Calculated properties

PBEsol ΔSCF on r²SCAN+rVV10 geometries run on bare GaN(10-10), C atom (in C3H9Si; bonded to 3 H and Si; C-Si 1.91 Å) of the adsorbed product of the step SiMe3(NMe2) → SiMe3* + NMe2*, coverage 1.01 per nm² (remark: not checked against measurements; the product may have lower forms) finished: C 1s binding energy shift vs. C bound to 3 H and Si in gas-phase DMATMS = -0.41 eV
dielectric-dependent range-separated hybrid r²SCAN run on Mo adatom on a freestanding 2H-MoTe2 monolayer (remark: the defect holds the carrier little better than the perfect sheet does; the same atoms are lower as another defect; a charge is only barely stable; such values missed their lab check) finished: acceptor ionization energy (-1/0) = 1.82 eV, (-1/0) thermodynamic transition level below the conduction band edge = 0.09 eV, absolute (0/-1) transition level (vacuum level = 0) = -3.58 eV
HSE06 run on SiO2-capped Si0.75Ge0.25(001) pseudomorphically strained to silicon, O atom (bonded to 2 Si at 1.62 to 1.64 Å with an angle of 133°; 3.4 Å from the defect's centre; 3.0 Å into the amorphous SiO2 from the interface) at an O vacancy (charge 0; 0.7 Å into the amorphous SiO2 from the interface) in a stack (remark: one small model of the interface; the alloy is an ordered stand-in) finished: ground-state intrinsic atomic orbital charge q_IAO of O = -0.92 e
r2SCAN run on In-Ga-Zn oxide (amorphous, 2:1:1 metal atomic ratio), O atom (bonded to 3 In and 1 Zn; 3.31 Å from the defect) at an O vacancy holding one H (charge -1; as H on metal; the missing O was bonded to 3 In and 1 Zn; nearest metals Zn at 1.8 Å, In at 2.2 Å, In at 2.7 Å, In at 2.8 Å and In at 3.4 Å) (remark: not checked against measurements; a learned potential made the glass; it may ionize in a larger cell; metals trap two of the electrons, and in HSE06 such forms are almost never as stable as charge +1; without the cell's charged background, about 0.2 eV higher per unit of positive charge; with the core hole its sign may differ) finished: O 1s binding energy shift in the initial-state approximation, relative to the O mean in the pristine film = -0.10 eV, defect-induced initial-state shift in the O 1s binding energy of the same atom = 0.03 eV
RPBE//rev-vdW-DF2 run on HCl* → Cl* + H* on Cl-precovered Rh(111) (7.0 Cl atoms/nm²), 1.01 nm² cell (remark: it binds differently on the clean surface; the clean surface's value is doubtful) finished: transition-state energy relative to that on the clean surface, both referenced to the gas phase = 0.71 eV
PBEsol on rescaled r²SCAN geometries run on Al [Fm-3m, No. 225], free-standing (111) slab, 2.3 nm thick,, 10 atomic layers, 300 K, current along [10-1] (remark: not checked against measurements) finished: ballistic-limit G/W (chemical potential shift Δμ = -0.2 eV) = 35.2 G₀/nm, ballistic-limit G/W (chemical potential shift Δμ = -0.1 eV) = 35.8 G₀/nm, ballistic-limit G/W (chemical potential shift Δμ = +0.1 eV) = 34.4 G₀/nm, ballistic-limit G/W (chemical potential shift Δμ = +0.2 eV) = 36.9 G₀/nm
rev-vdW-DF2 run on the reaction P2* → 2 P* on Ir(111) finished: TS bond distance of the cleaving P–P bond = 2.37 angstrom, imaginary frequency of the transition state (magnitude, rigid slab) = 80 1/cm, total net Bader charge of the adsorbed species in the TS geometry = 0.38 e, change in forward activation energy on including zero-point energy = -0.01 eV
r²SCAN+rVV10 run on Zn/Zr co-substituted wurtzite AlN with cation-site fractions of 4.17% Zn and 4.17% Zr, stress-free, one quasi-random Al44Zn2Zr2N48 cell, single domain (remark: not checked against measurements) finished: second-order elastic constant C11 = 381 GPa, second-order elastic constant C12 = 142 GPa, second-order elastic constant C13 = 114 GPa, second-order elastic constant C33 = 351 GPa, second-order elastic constant C44 = 113 GPa
RPBE//rev-vdW-DF2 run on CH2CHCH adsorbed on Mo(110) precovered with 9.1 O per nm², 1.75 nm² cell (remark: the same calculation in rev-vdW-DF2 missed its lab check on clean surfaces; the clean surface's cell may differ in width) finished: change in adsorbate binding energy from the clean surface (positive = weakened, negative = strengthened) = 1.19 eV
PBEsol on HSE06 geometries run on SiO2 on InGaZnO4 (both amorphous, model 2), model's 3 O atoms bonded to three Ga and one In in the amorphous InGaZnO4 in a stack (remark: atoms' shifts narrowly missed their lab check; one small model of the interface) finished: mean O 1s chemical shift (initial state) from the average binding energy in the bulk-like region of the amorphous InGaZnO4 = 0.42 eV, lowest initial-state shift ΔEB of the O 1s level relative to its mean in the interior of the amorphous InGaZnO4 = 0.22 eV, maximum initial-state O 1s core-level shift relative to the mean line inside the amorphous InGaZnO4 = 0.80 eV
HSE06 ΔSCF on r²SCAN+rVV10 geometries run on amorphous InGaZnO4 with a surface OH density of 6.9 nm⁻², Zr atom (in Cl2HOZr; bonded to O and 2 Cl, and to 2 O of the surface) of the adsorbed product of the step O-ZrCl3* + H2O → O-ZrCl2(OH)* + HCl (earlier: ZrCl4 binds at O-H and loses Cl as HCl), coverage 0.86 per nm² (remark: not checked against measurements; one small patch, and a learned potential made the glass; the surface is metastable, as it has a lower form; the product may have lower forms; less sure for a transition metal in a compound) finished: Zr 3d5/2 CLS relative to Zr coordinated to 4 Cl in an isolated ZrCl4 molecule = -2.98 eV
HSE06 run on wurtzite ZnO, Ru_{Zn}, charge +1, spin 5/2, about C3v symmetry, nucleus: O with 3 Zn at 2.02 Å and 1 Ru at 2.05 Å, 2.05 Å from the atom with the most spin, mean of 4 alike finished: oxygen-17 hyperfine interaction tensor eigenvalue closest to zero = -14.0 MHz, intermediate-magnitude principal value of the ¹⁷O hyperfine tensor = -14.2 MHz, oxygen-17 hyperfine interaction tensor eigenvalue farthest from zero = -20.3 MHz, core spin-polarisation contribution to A_iso(¹⁷O) = 6.89 MHz
DD-PBE0 on HSE06 geometries run on beta-Si3N4, Au_{Si}, charge +1, spin 1, about C1 symmetry, nucleus: Si with 4 N at 1.69 to 1.77 Å, 3.3 Å from the atom with the most spin finished: N↑ − N↓ in the atom's Voronoi cell = 0.009 electrons
B2GP-PLYP-D3(BJ)//ωB97X-D3(BJ) run on the gas-phase ion-pair formation e⁻ + SiCl(OEt) → Si(OEt)⁺ + Cl⁻ + e⁻ (remark: not checked against measurements) finished: thermodynamic threshold (T = 0 K) = 7.11 eV
r²SCAN with semicore states run on amorphous In-Ga-Zn oxide (In:Ga:Zn = 1:3:2), O atom (bonded to 1 In and 2 Ga at 1.93 to 2.10 Å), defect-free, quenched sample 1 (remark: such values missed their lab check; a learned potential made the glass) finished: ¹⁷O C_Q = 4.42 MHz
ωB97M-V//ωB97X-D3(BJ) run on the reactant complex of the gas-phase silylation RhCl(CO)2 + SiHCl3 → Rh(SiCl3)(CO)2 + HCl, singlet (remark: not checked against measurements) finished: enthalpy change from the free reactants at 298 K = -63.8 kJ mol⁻¹
HSE06 run on HfO2, tetragonal, S.G. P42/nmc, cation sites 12.5% Y and 12.5% Nb, stress-free, one quasi-random Hf24Y4Nb4O64 cell (remark: not checked against measurements; the tetragonal cell is distorted, and is tetragonal only on average) finished: mean electronic dielectric constant = 4.49
optB88-vdW//rev-vdW-DF2 run on the reaction Ru(dmbd)* + O* → Ru(CH3C(CH)C(CH2)CH3)* + OH* on Ru(0001), dmbd: 2,3-dimethylbutadiene (remark: the same calculation in rev-vdW-DF2 missed its lab check) finished: activation barrier from reactants adsorbed at infinite separation = 1.74 eV
HSE06 on r²SCAN geometries run on amorphous oxide of Ga and Zn in the atomic ratio 1:1, Ga atom (bonded to 4 O; 3.40 Å from the defect) at an O vacancy holding one H (charge -1; as H on metal; the missing O was bonded to 1 Ga and 3 Zn; nearest metals Ga at 1.5 Å, Zn at 1.7 Å, Zn at 1.8 Å, Zn at 2.0 Å and Ga at 3.3 Å) (remark: such values missed their lab check; a learned potential made the glass; metals trap two of the electrons, and in HSE06 such forms are almost never as stable as charge +1) finished: C_Q (e²qQ/h) of ⁷¹Ga = -19.3 MHz
HSE06-D3(BJ)//r²SCAN+rVV10 run on fluorinated alpha-Al2O3(0001), 10.2 F/nm², ligand transfer F* + AlCl(CH3)2 → Cl* + AlF(CH3)2, which hands Cl to a top Al atom (originally bonded to 2 O and 2 F), 1.37 nm² cell (remark: not checked against measurements; the starting site has a lower form) finished: adsorption energy before reaction (negative if bound) = -1.78 eV, E_rxn, isolated reactants to isolated products = -0.06 eV, reaction energy to the adsorbed products, referenced to the separated reactants, excluding desorption = -2.00 eV, reaction energy of the product desorption step = 1.94 eV
rev-vdW-DF2//r²SCAN+rVV10 run on MgCl2(10-14), reaction Mg* + 2 Cl* + PMe3(g) → Mg vacancy + MgCl2(PMe3)(g) at a top Mg atom (originally bonded to 5 Cl), 1.56 nm² cell (remark: not checked against measurements) finished: overall reaction energy, normalized per atom removed = 2.01 eV
PBEsol (partly with r²SCAN force constants) + T-matrix and Boltzmann transport run on rutile SnO2 [P4_2/mnm, No. 136], Ni_{Sn}, neutral, 1e20 defects/cm³, averaged over directions (remark: the same calculation in r2SCAN missed its lab check) finished: relative reduction in κph (300 K) = 18 %, excess thermal resistivity at 300 K = 5.8 m K/kW
r2SCAN run on amorphous In-Ga-Zn oxide (In:Ga:Zn = 1:2:1), In atom (bonded to 6 O at 2.07 to 2.33 Å), defect-free, quenched sample 1 (remark: such values missed their lab check, which had only other elements; a learned potential made the glass; the sign means little, as η is near 1) finished: ¹¹⁵In quadrupolar coupling constant C_Q = 163 MHz, EFG asymmetry parameter η = 0.91
rev-vdW-DF2 run on NH2* dissociation into NH* and H* on the Si-terminated (112) surface of tetragonal MoSi2 with 9.7 preadsorbed N atoms per nm², 1.24 nm² cell (remark: not checked against measurements; the surface itself rearranges; the layer rearranges into a lower form than its reference; the layer has a lower arrangement that the search missed; may include a further rebuilding of the surface) finished: reaction energy relative to isolated adsorbed species, without coadsorbate interactions = -0.44 eV
r²SCAN+rVV10 run on OH-terminated amorphous TiO2 (4.1 OH nm⁻²), full inhibitor layer of bis(dimethylamino)dimethylsilane (bound by SiMe2(NMe2)2 + H* → SiC4H12N* + C2H7N), 1.46 nm² cell, 2.0 molecules per nm² (remark: one patch of a glass that a learned potential made) finished: maximum opening diameter after the weakest-bound molecule is lost = 7.4 angstrom, fraction of surface area covered by the molecules' vdW spheres = 0.75, diameter of the largest gap in the layer = 4.2 angstrom, average layer height above the surface, taken at the molecules' uppermost atoms = 3.3 angstrom
HSE06 (partly with r²SCAN force constants) + T-matrix and Boltzmann transport run on zinc-blende AlAs [F-43m], Ge on Al's site, charge +1, no free-carrier scattering, 1e20 defects/cm³ (remark: the same calculation in r2SCAN missed its lab check on dopants that give free carriers; the defect's scattering is probably a little low) finished: relative reduction in κph (300 K) = 39 %, excess thermal resistivity at 300 K = 6.3 m K/kW
B3LYP-D4/C-PCM run on second intermediate in the aqueous cleavage of the Si-O bond of Si((CH2)3NH2)(OH)2-OSiH3 (a cluster model of a low-k film or a silane's monolayer) by HF with H3O⁺, 3 further explicit waters, etchant at 1 mol/L, its parts already together, associative path; at this point: adduct finished: Si–O_LG distance (LG: leaving group) = 2.101 angstrom, new Si–F bond length = 1.686 angstrom, ∠(new bond, bond to LG) = 173 degrees
RPBE run on cluster of 4 Co atoms on the clean β-Mo2N(001) surface, lowest form found, unreacted with the surface (remark: the same calculation in r2SCAN+rVV10 missed its lab check; rests on an intact structure that is metastable against reacting with the surface) finished: Eb = [n E_adatom/slab − E_cluster/slab − (n − 1) E_slab]/n = 0.29 eV, adatom detachment energy (one atom, final state an isolated adatom) = 0.59 eV, formation energy per atom relative to the bulk metal = 0.87 eV, binding energy per atom relative to free atoms (positive = bound) = 3.48 eV, ΔE of fission into supported clusters of size 2 and 2 = 1.20 eV
transition-state theory on r²SCAN+rVV10 run on amorphous hydrogenated silicon carbonitride (a-SiCN:H) containing 39 at.% hydrogen (Si36N22C28H54 model), reaction Si-H + NH3 → Si-NH2 + H2 of one molecule with one Si-H bond, at one 1.5 Å bond picked for a low transition state, with the attacked Si bonded to 2 H, 1 N and 1 C, and the leaving H to 1 Si (remark: not checked against measurements; the glass is a bond-switching model; may be several orders of magnitude too high; the highest of 2 saddles; no tunnelling or back reaction) finished: log10 of the first-order rate constant in s⁻¹ at 25 °C for a molecule adjacent to the bond = -10.1, reaction rate per bond at 25 °C in equilibrium with a gas reservoir at 1 bar (log10 of the value in s⁻¹) = -10.4
r2SCAN run on substitutional Ru on the Ni site at the Σ3 (112)[1-10] symmetric tilt grain boundary of CsCl-type NiAl, substituting on the most open Ni site, one solute atom per 0.80 nm² (remark: not checked against measurements) finished: segregation energy relative to a substitutional site in bulk NiAl (negative = favorable segregation) = -0.11 eV
r²SCAN+rVV10 run on amorphous phase of TiSi2O6, reaction Ti-O + H2O → Ti-OH + H-O of one molecule with one Ti-O bond, at one 1.79 Å bond picked as typical, with the attacked Ti bonded to 4 O, and the leaving O to 1 Si and 1 Ti at an angle of 165° to the bond (remark: barely checked against measurements; a learned potential made the glass; other bonds change too; probably about 0.2 eV too low, to judge by coupled cluster on molecules; the search is unsure in glasses with a metal; the attacked bond doesn't fully break; counted from a lower form of the glass) finished: energy of the activated complex relative to the free gas and the bare glass = 0.39 eV
LDA run on perovskite-type SrZrO3, (001) film at -1% biaxial strain, space group P21/m, pseudocubic axes a ≤ b, single domain at 0 K and fixed strain (remark: not checked against measurements) finished: lowest eigenvalue of ε(0) = 26.6, intermediate principal component of the diagonalized static dielectric tensor = 30.9, ε_static (largest eigenvalue) = 33.5